According to harmonic transition-state theory on rev-vdW-DF2, the reaction Ru(EtCp)2* → Ru(EtCp)* + (EtCp)* on Ru(10-15) precovered with 11.8 H per nm² (1.69 nm² cell) (remark: this method missed its lab check on clean surfaces' barriers; may be too fast, as any rise to the separated fragments isn't counted) has a log10 of the reactive sticking coefficient at 300 °C, neglecting site blocking by the layer of 0.0.
According to HSE06, the Sn_Ga–C_O complex in beta-Ga2O3 (C2/m) (charge 0, spin 1/2, on the Ga site with 6 O at a mean 2.00 Å and the O site with 3 Ga at a mean 1.87 Å, about Cs symmetry, nucleus: Ga with 3 O at 1.86 to 1.89 Å and 1 C at 1.87 Å, 1.87 Å from the atom with the most spin, mean of 2 alike) (remark: this charge is never the stable one) has a ⁶⁹Ga quadrupole coupling constant of -39.2 MHz, a η_Q of 0.50, a N↑ − N↓ in the atom's Voronoi cell of 0.011 electrons, an integrated s spin density inside the atomic PAW sphere of -0.009 electrons, a p-orbital spin population in the atom's PAW sphere of -0.004 electrons and a d-projected spin magnetization within the atom's PAW sphere of 0.014 electrons.
According to r2SCAN on HSE06 geometries, the Tc_Sn defect in rutile SnO2 (charge +1, spin 1, about C2h symmetry, nucleus: O with 1 Tc at 1.99 Å and 2 Sn at 2.09 to 2.10 Å, 1.99 Å from the atom with the most spin, mean of 2 alike) (remark: in a test radical the isotropic part was over 25% off the all-electron value) has a ¹⁷O Fermi contact term of -5.75 MHz and a uniaxial hyperfine constant b of the oxygen-17 nucleus (A∥ = a + 2b) of -4.21 MHz.
At the optB88-vdW on rev-vdW-DF2 geometries level, an ordered monolayer of the amine C18H39N (R-NH2 → RNH2*, R = octadecyl) on bare tetragonal SrTiO3(001), SrO-ended (4.95 molecules per nm², 3 per cell) (remark: this kind of calculation missed its lab check; such changes were mostly too negative) shows a vacuum level shift ΔE_vac on coating, excluding band bending of -0.52 eV.
At the r²SCAN level, P bound to the Si vacancy in orthorhombic IrSi (Pnma) (P with 6 Ir and 2 Si neighbors) shows a smallest ħω of the three localized P modes in a rigid host lattice of 37 meV, an intermediate ħω of the three localized P modes in a rigid host lattice of 43 meV and an energy of the highest of the three local vibrational modes of P in a frozen host lattice of 46 meV.
At the rev-vdW-DF2 level, Pb/H/Si(100)-(2×1) (single Pb adatom, one H per dimer atom) (remark: the same calculation in r2SCAN+rVV10 missed its lab check on barriers; the saddle is unconfirmed; assumes that the spin changes freely along the path) shows a hopping barrier along the easiest diffusion direction of 1.512 eV.
According to PBEsol on HSE06 geometries, the H_i–Mg_Hf complex in ordered Hf0.5Zr0.5O2 (Pc) (polar orthorhombic phase, Hf and Zr in alternate (001) planes, charge 0, spin 1/2, about C1 symmetry, nucleus: O with 1 Mg at 2.10 Å, 1 Hf at 2.27 Å and 1 Zr at 2.27 Å, with the most spin) (remark: this charge is never the stable one) has a ¹⁷O Fermi contact term of -24.3 MHz, a uniaxial hyperfine constant b of the oxygen-17 nucleus (A∥ = a + 2b) of -91.5 MHz, an eQV_zz/h at the ¹⁷O nucleus of -9.76 MHz and a N↑ − N↓ in the atom's Voronoi cell of 0.622 electrons.
According to r2SCAN on HSE06 geometries, La on Hf's site next to a vacancy of O in HfSiO4 (I41/amd) (charge -2, spin 1/2, about Cs symmetry, nucleus: O with 1 Si at 1.62 Å, 1 Hf at 2.08 Å and 1 La at 2.48 Å, 5.16 Å from the atom with the most spin, mean of 2 alike) has an eQV_zz/h at the ¹⁷O nucleus of -3.78 MHz and a N↑ − N↓ in the atom's Voronoi cell of 0.027 electrons.
According to PBEsol + harmonic transition-state theory on rescaled r2SCAN geometries and vibrations, boron interstitial migration in cubic Au (Fm-3m) (remark: the same calculation in r2SCAN missed its lab check on diffusivities) has a log10 of the diffusion coefficient in m²/s at 100 °C of -16.1, a log10 of the diffusion coefficient in m²/s at 400 °C of -11.7, a log10 of the diffusion coefficient in m²/s at 800 °C of -9.6, an activation energy for diffusion from the Arrhenius slope at 400 °C of 0.74 eV and a log10 of the diffusion pre-exponential factor D_0 (m²/s) at 400 °C of -6.1.
According to r²SCAN, Cl migration by the interstitial mechanism in TiAlN2 (I41/amd) (at rest Cl takes a site of N and pushes that atom out) (remark: not checked against measurements; the small cell strains the interstitial, raising its energy; the small cell strains the saddle, raising its energy; a lower path may have been missed; by separate channels that join only at a higher energy) has an E_m in the (001) plane (w/o ZPE) of 3.60 eV and a ZPE-corrected diffusion barrier in the (001) plane of 3.59 eV.
At the r²SCAN level, hexagonal HfB2 (P6/mmm) (AlB2 structure, under uniaxial tensile stress along [0001]) shows a strain perpendicular to both the pulling direction and [2-1-10] at 30% axial extension of -3.0 %, a strain perpendicular to both the pulling direction and [2-1-10] at 32.5% axial extension of -3.1 %, a strain perpendicular to both the pulling direction and [2-1-10] at 35% axial extension of -3.2 %, a strain perpendicular to both the pulling direction and [2-1-10] at 37.5% axial extension of -3.3 % and a strain perpendicular to both the pulling direction and [2-1-10] at 40% axial extension of -3.4 %.
According to HSE06 ΔSCF on r2SCAN+rVV10 geometries, a surface Hf atom (bonded to 6 O, and to F of the adsorbate; 1.8 Å below the adsorbate-free surface's top heavy atom) beside intact adsorbed CH3F on hydroxylated (-111) face of monoclinic-phase HfO2 bearing 2.3 terminal and 2.3 bridging OH groups per square nanometer (areal coverage of 0.76 per square nanometer) (remark: its lab check passed, but had no case like this; less sure for a transition metal in a compound) has a Hf 4f7/2 CLS relative to the substrate component of 0.28 eV.
At the rev-vdW-DF2 level, a SiH2Cl2 surface species on NiSi(010) with Ni and Si in the outermost layer (axis lengths b < a < c) (remark: an adsorbate has partly split) shows a d_min(Cl–Si), adsorbate Cl to surface Si of 2.19 angstrom, a minimum Si-Si bond length between adsorbate and surface of 2.37 angstrom and a d_max(Cl-Si) within the adsorbate of 2.67 angstrom.
According to binary-encounter-Bethe (BEB) theory on G0W0 levels//ωB97X-D3(BJ), gaseous RuF6 (name: ruthenium hexafluoride) (remark: not checked against measurements) has a σ_ion (total, electron impact, 200 eV) of 10.6 Å², a σ_ion (total, electron impact, 500 eV) of 7.14 Å² and a σ_ion (total, electron impact, 1000 eV) of 4.58 Å².
At the optB88-vdW//rev-vdW-DF2 level, the reaction Pt(MeCp)* → Pt(cyclo[C(CH2)CHCHCHCH])* + H* on Pt(111) (remark: this method puts whole depositions too far uphill; an adsorbate's ring lies on the surface, and has nearly left its metal) shows a ΔE of reaction with adsorbates at infinite separation of 0.09 eV.
At the r2SCAN+rVV10 level, a reconstructed α-cristobalite SiO2(101) with NH2, after adsorbing 4.9 HCl per nm² (surface unit cell of 1.63 nm²) (remark: the surface is metastable, as it has a lower form) shows a vacuum-referenced VBM of the slab's upper half of -7.08 eV and a CBM of the slab's upper half vs. vacuum of -2.14 eV.
According to rev-vdW-DF2, I loss from AlI3* to give AlI2* and I* on the Al-terminated (110) facet of Al3Ta already carrying 17.9 Ta adatoms per nm² (1.4 nm² surface supercell) (remark: further bonds break past the saddle) has an Al-I bond length in the transition state (breaking bond) of 2.77 angstrom, a ν_imag of the transition state (magnitude, slab frozen) of 34 1/cm, a net adsorbate charge at the transition state from Bader analysis of -0.90 e and an E_ZPE(TS) − E_ZPE(IS) of -0.01 eV.
According to a mean-field microkinetic model on r2SCAN+rVV10//rev-vdW-DF2 (worse than guessing on published processes), thermal ALD of Mo2N on Mo/N-terminated β-Mo2N(001) from MoOCl4, then H2, then NH3 (doses: 10 Pa for 2 s then 100 Pa for 10 s then 100 Pa for 10 s, with 5 s purges) (remark: this model missed its lab check; the model lacks some of a nitride's states, so a lack of growth may be false; saturation is unsure, as dense layers rebuild the surface; no growth of Mo2N, with solid MoCl2 favoured; that may be false, as this functional puts deposition too far uphill) has a net growth per cycle (GPC) of Mo at 100 °C of 0.00 atoms/nm² and a net growth per cycle (GPC) of N at 100 °C of 0.00 atoms/nm².
According to r²SCAN, the Ni_i defect in 4H-SiC (4H polytype, charge 0, atom: Si with 4 C at 1.86 to 1.97 Å and 1 Ni at 2.26 Å, 2.3 Å from the defect) has a Si Bader charge q (ground state) of 2.73 e and a change in Si Bader charge relative to the perfect crystal of -0.04 e.
According to r2SCAN+rVV10, an F atom (bonded to Mo, and to La of the surface) of intact adsorbed MoF6 on bare (0001)-oriented slab of hexagonal La2O3 (areal coverage of 0.83 per square nanometer) (remark: partly dissociated, with a bond stretched by over 18%; at best metastable, as a reacted form is lower; a bond of the surface opens) has a F-Mo bond distance of 1.91 angstrom, a bond length between adsorbate F and surface La of 2.95 angstrom and a vertical distance above the highest heavy atom of the adsorbate-free surface of 2.3 angstrom.
At the PBEsol level, the open step (edge ∥ [11-2]) on the (111) surface (Ti termination) of cubic TiN (Fm-3m) (unreconstructed, step height one layer, (375) vicinal with 7.4 Å terraces, most stable edge termination (PBEsol, chemical potentials midway between pure-element limits), minimum-coordination atom Ti with 3 neighbours, 1 extra N atom per period beyond the crystal and its terraces) shows a reduction in step energy per period due to relaxation of 582 meV, a number of missing neighbors within 2.53 Å per step period, in excess of those of the terraces of 0.00, a translational period parallel to the ledge of 5.16 angstrom and a step height of 2.43 angstrom.
At the r2SCAN with semicore states level, a Ga atom (bonded to 4 O at 1.81 to 1.89 Å) in amorphous Ga-Zn oxide (Ga:Zn = 5:1) (defect-free, quenched sample 4) (remark: such values missed their lab check; a learned potential made the glass) shows a gallium-71 quadrupolar coupling C_Q of -19.5 MHz.
At the spin-polarized r2SCAN+rVV10 on geometries relaxed without spin level, an MFM capacitor at V = 0 (film: Pca21 HfO2 (001), both electrodes: TiN (111) with Ti termination) (t_FE = 10 cation layers, B1-TiN strained to the FE lattice, abrupt monodomain model, P vs. cubic fluorite) (remark: the same calculation in r2SCAN+rVV10 missed its lab check; includes any change in the interface's bonding) shows a change in the interfacial barrier E_C − E_F on ferroelectric switching (P away from minus toward the electrode) of -0.09 eV.
According to PBEsol ΔSCF on r2SCAN+rVV10 geometries, an In atom (in CH3In; bonded to C, and to 2 Ge of the surface) of the adsorbed product of the step InMe2* → InMe* + Me* (earlier: InMe3 dissociates at its bond to Me) on adsorbate-free Ge(100) with buckled Ge-Ge dimers in a p(2×2) arrangement (areal coverage of 0.78 per square nanometer) (remark: its lab check passed, but had no case like this; its calibration, in a metal, may not carry over; the product may have lower forms) has an In 3d5/2 binding energy (referenced to the vacuum level of the adsorbate-free surface, calibrated to one measured line) of 448.92 eV.